First-principles data

crystal, space group, case, theory, remark, result
a 4-atom W cluster on bare β-Mo2N(001), -, "lowest form found, unreacted with the surface", RPBE, the same calculation in r2SCAN+rVV10 missed its lab check; rests on an intact structure that is metastable against reacting with the surface, energy gain per atom on clustering of isolated adatoms (positive if clustering is favorable) 0.97 eV; detachment energy of one atom to an isolated adatom 1.94 eV; E_form per atom (vs. bulk metal) 1.98 eV; Eb/n relative to isolated gas-phase atoms (positive = bound) 5.68 eV; fragmentation energy into adsorbed clusters of 2 and 2 atoms 2.48 eV
monoclinic hafnium oxide, -, "complex of nitrogen replacing oxygen and nitrogen replacing oxygen (NO–NO), charge +1, spin 1/2, on the O site with 3 Hf at a mean 2.08 Å and the O site with 3 Hf at a mean 2.08 Å, about C1 symmetry, nucleus: Hf with 6 O at 2.04 to 2.26 Å and 1 N at 2.19 Å, 3.04 Å from the atom with the most spin", DD-PBE0 on HSE06 geometries, -, spin-up minus spin-down electron count in the atom's Voronoi cell 0.036 electrons
surface reaction *HCl → *Cl + *H on the Mo(110) surface already carrying 5.3 chlorine atoms per nm², -, 1.12 nm² cell, optB88-vdW//rev-vdW-DF2, the same calculation in rev-vdW-DF2 missed its lab check on clean surfaces' barriers; an adsorbed state may be short-lived; the saddle is mainly another motion than the bond's breaking, "ETS − EIS, with the adsorbed reactant as initial state 0.21 eV"
XeF₂ adsorbate on the (101) surface of α-cristobalite SiO₂ bearing 2.4 Me3SiO– and 2.4 OH groups per nm², -, "coverage 0.61 per nm², intact", r2SCAN+rVV10, "distant slab atoms move, so it may depend on the cell's size; one of several forms of this termination; at best metastable, as a reacted form is lower in r2SCAN+rVV10", surface deformation energy 0.20 eV; E(adsorbate in adsorbed geometry) − E(relaxed free adsorbate) 0.03 eV; E_int between the deformed adsorbate and surface -0.84 eV; nonlocal dispersion contribution to the adsorption energy -0.33 eV; ΔZPE_ads 0.02 eV; largest harmonic wavenumber of the adsorbed species 530 cm⁻¹
hcp Ru(0001) with one adsorbed Al atom per cell, -, 101 Å² surface cell, PBEsol + Boltzmann transport, the same calculation in r2SCAN missed its lab check, "diffuse scattering fraction 1 - p (0 for specular scattering) 0.321; one surface's contribution to (ρ − ρ0)d in a thick film 2.31 μΩ cm nm; diffuse scattering cross-section per defect, σ_diff 29.0 Å²; resistivity-thickness product increment from surface defects, per unit areal density (1 nm⁻²), referenced to the clean surface 2.09 μΩ cm nm"
bare amorphous InGaZnO4, -, "C atom (in CH3; bonded to 3 H, and to Ga of the surface) of the adsorbed product of the step AlMe2* → AlMe* + Me* (earlier: AlMe3 monomer dissociates at its bond to Me), coverage 0.86 per nm²", r2SCAN ΔSCF on r2SCAN+rVV10 geometries, "not checked against measurements; one small patch, and a learned potential made the glass; the product may have lower forms", ΔEB(C 1s) relative to gaseous Me3Al (reference C bound to 3 H and Al) 0.20 eV; initial-state contribution to the C 1s core-level shift relative to C bonded to 3 H and Al in gas-phase AlMe3 1.48 eV; final-state (screening) part of the C 1s shift (relative to C bonded to 3 H and Al in gaseous AlMe3) -1.28 eV
H-passivated Ge(100)-2×1 with each dimer atom bonded to one H, -, "reaction SiH3Me → SiH2Me* + H* (SiH3Me = methylsilane), 1.28 nm² cell", optB88-vdW//r2SCAN+rVV10, not checked against measurements, "reaction energy to the adsorbed products, relative to the separated reactants -0.22 eV"
amorphous In2O3, -, "In atom (bonded to 6 O at 2.11 to 2.25 Å) (the higher in coupling of 2 such), defect-free, quenched sample 4", r2SCAN, "such values missed their lab check, which had only other elements; a learned potential made the glass", C_Q(¹¹⁵In) 182 MHz; electric field gradient asymmetry parameter 0.65
"substrate-free HfO₂ film 6 cation layers thick, cut parallel to the (-111) plane of the monoclinic P21/c crystal", -, "bare, doped with 1 Ta for Hf and 1 N for O per 44 Å² cell, dopants in the second cation layer", LDA on r2SCAN+rVV10 geometries, not checked against measurements, solution energy (taking up monoclinic TaON and giving off monoclinic HfO2) 0.316 eV per Ta; doping-induced change in the vacuum level difference (dopant-side surface minus opposite surface) 0.13 eV
single F-for-O substitution in amorphous-phase Ga₂O₃, -, "at an O site originally bonded to Ga at 1.83 Å, Ga at 1.93 Å, Ga at 1.95 Å", HISS, a learned potential made the glass; not checked against measurements; one site in one model, Ec − ε(+1/-1) 0.01 eV
gas-phase reaction Y(OMe)3 + NH3 → Y(NH2)(OMe)2 + MeOH, -, -, PBE0-D3(BJ), not checked against measurements, "reaction enthalpy change, ΔH_rxn (298 K) 77.5 kJ/mol; entropy change of the reaction at 298 K and 1 bar -4 J/(mol K)"
ScOs2, P63/mmc, -, r2SCAN + SOC, not checked against measurements, "resistivity–mean free path product for transport along a, constant-λ approximation 19.5 ×10⁻¹⁶ Ω m²; (ρ₀λ)_c, constant mean free path 7.08 ×10⁻¹⁶ Ω m²; direction-averaged ρ₀λ product (constant mean free path approximation) 12.3 ×10⁻¹⁶ Ω m²"
"one He atom on free-standing monolayer 1H-WSe2 with two Se vacancies, one in each face and as close as they can be", -, -, RPBE-D3(0) on r2SCAN+rVV10 geometries, "r2SCAN+rVV10 missed its lab check on the few such cases measured; bonds of the sheet break open; partly strain, at r2SCAN+rVV10's lattice constant", "transition-state energy ETS for crossing the membrane, relative to the free gas 4.36 eV; translocation barrier measured from the physisorption minimum 4.40 eV"
tungsten, Im-3m, "fluorine interstitial at a 71° mixed dislocation with Burgers vector b = 1/2⟨111⟩, Burgers vector 1/2⟨111⟩, line along ⟨111⟩, glide plane (110), one defect per 8.2 Å of line", PBEsol, -, "nearest-neighbor distance of F at the dislocation core 2.14 Å; Löwdin atomic charge of F at the dislocation core -0.37 e; distance r from the core center, most stable site 2.0 Å; excess Voronoi volume of the lowest-energy site, evaluated in the undecorated dislocation core 7.0 %"
clean (0001) facet of Co, -, "tetrakis(dimethylamido)hafnium adsorbed on a full inhibitor layer of ethanol (bound by EtOH → C2H5O* + ½ H2; 5.4 per nm²), less one molecule per cell,, 1.47 nm² cell", optB88-vdW//r2SCAN+rVV10, not checked against measurements; the reference layer relaxed to a lower form, "adsorption energy of the intact molecule, negative when bound -0.83 eV"
fivefold-coordinated site on the α-AlF₃ (01-12) surface, -, "reaction Al(hfac)2* + F* → Al vacancy + AlF(hfac)2(g) at a top Al atom (originally bonded to 5 F), 1.92 nm² cell", r2SCAN+rVV10, not checked against measurements; a state may be metastable, etch product desorption energy 4.99 eV
(10-14)-oriented MgCl₂ surface, -, "reaction Mg* + 2 Cl* + 2 CH4(g) → Mg vacancy + Mg(CH3)2(g) + 2 HCl(g) at a top Mg atom (originally bonded to 5 Cl), 1.56 nm² cell", r2SCAN+rVV10, this method missed its lab check on which materials etch, overall reaction energy per atom removed 8.07 eV
gas-phase dissociative ionization e⁻ + SiH2(py) → SiH2⁺ + pyridine + 2 e⁻, -, py: pyridine, ωB97M-V//ωB97X-D3(BJ), not checked against measurements, thermochemical onset at 0 K 10.28 eV
gas-phase dissociation GaMe(vinyl) → Ga(vinyl) + CH3, -, -, PBE0-D3(BJ)//ωB97X-D3(BJ), not checked against measurements, BDE(0 K) 1.43 eV
gas-phase dissociation Nb(NtBu)Br⁺ → Nb(NtBu) + Br⁺, -, -, ωB97M-V//ωB97X-D3(BJ), not checked against measurements, 0 K dissociation energy 9.02 eV
tungsten digermanide, Pnma, "r2SCAN structure, axes b < a < c", r2SCAN + Boltzmann transport with a constant mean free path, "this method missed its lab check; the bands' parts of the mean Hall coefficient nearly cancel, so unequal scattering could change even its sign", Hall carrier density at 295 K from the absolute value of the average Hall coefficient 0.767 ×10²² cm⁻³; ratio of Hall mobility to mean free path (in nm) at 295 K 1.13 cm²/Vs
polar dissociation of an isolated SiFBrI molecule to SiBrI⁺ and F⁻ by electron impact, -, -, r2SCAN-D4//ωB97X-D3(BJ), not checked against measurements, thermochemical onset at 0 K 10.32 eV
3C-SiC, F-43m, "W on Si's site, charge +2, no free-carrier scattering, 1e20 defects/cm³", r2SCAN + T-matrix and Boltzmann transport, this method missed its lab check on dopants that give free carriers, phonon thermal conductivity at room temperature with the defect's mass mismatch but unchanged force constants 178 W/m-K
gas-phase reaction AlH(N(CH3)2)2 → Al(N(CH3)2)2 + H, -, -, ωB97M-V//PBE0-D3(BJ), not checked against measurements, molar enthalpy of reaction at 298 K 375.5 kJ/mol